crystal	symmetry	system	method	remark	result
cubic antiperovskite Sr₃GeO	Pm-3m	on the lattice of Sr3SnO	PBEsol	doubtful	lowest zone-centre optic mode frequency (negative when imaginary) 53.30 1/cm
Ca₃AlGa₂Si₂NbO₁₄	C2	+1% uniaxial strain along [100], other dimensions held	HSE06	-	theoretical minimum vertical band gap 5.510 eV